r2SCAN meta-GGA run on Ta2Nb2In [C2/m, no. 12] finished: ε2 at 3 eV excluding the intraband (Drude) term = 18, ε2 at 5 eV excluding the intraband (Drude) term = 14